Simulation summary

With HISS, we obtain for the (110) SrHOI surface in Pnma (9.2 Å slab) an ionization potential of 6.80 eV. Calculations on the (010) CaH<sub>2</sub>PbO<sub>2</sub>Br<sub>2</sub> surface in Cm (9.7 Å slab) with r2SCAN+rVV10 yield an ionization potential of 5.98 eV. With PBEsol+D3, we obtain for an atomically thin sheet of CdCl2-type CdBr<sub>2</sub> (1 layer thick) an ionization potential of 7.33 eV. With r2SCAN meta-GGA, we obtain for the (010) OI-HfO<sub>2</sub> surface (15.0 Å slab) an ionization potential of 7.41 eV. With r2SCAN meta-GGA, we obtain for the (11-20) HgAlSCl surface in P3m1 (5.4 Å slab) an ionization potential of 6.73 eV. Calculations on an atomically thin sheet of Sb<sub>2</sub>SSe<sub>2</sub> in R-3m (2 layers thick) with rev-vdW-DF2 yield an ionization potential of 5.46 eV. With PBEsol+D3, we obtain for the (100) In<sub>2</sub>Ga<sub>3</sub>Sb<sub>5</sub> surface in I-4m2 (4.4 Å slab) an ionization potential of 4.66 eV. Calculations on the (110) RbBi<sub>2</sub>Br<sub>7</sub> surface in P-1 (12.7 Å slab) with DFT-LDA yield an ionization potential of 5.59 eV. With r2SCAN meta-GGA, we obtain for the (001) α-cristobalite GeO<sub>2</sub> surface (10.8 Å slab) an ionization potential of 8.34 eV. Calculations on the (010) surface of Bi4S5Se in C2/m (6.1 Å film) with GGA-PBEsol yield an ionization potential of 5.29 eV. With rev-vdW-DF2, we obtain for an atomically thin sheet of AsO<sub>2</sub> in Pnma (2 layers thick) an ionization potential of 8.78 eV. With DFT-LDA, we obtain for a neutral Cl vacancy in a sheet of CoCl3 (32-atom cell) (remark: doubtful) an ionization potential of 5.95 eV. With r2SCAN+D3(BJ)-ATM, we obtain for an atomically thin sheet of BiSb<sub>2</sub>GaTe<sub>6</sub> in Cm (3 layers thick) (remark: doubtful) an ionization potential of 4.95 eV. Calculations on an atomically thin sheet of Re<sub>2</sub>STe<sub>3</sub> in P-1 (2 layers thick) with r2SCAN+D3(BJ) yield an ionization potential of 4.95 eV. Calculations on an atomically thin sheet of WMoO<sub>6</sub> in Pm (1 layer thick) with HSEsol (remark: doubtful) yield an ionization potential of 9.28 eV. With HSE06 hybrid DFT, we obtain for the (100) surface of MgZnO2 in P-4m2 (8.1 Å film) an ionization potential of 6.54 eV.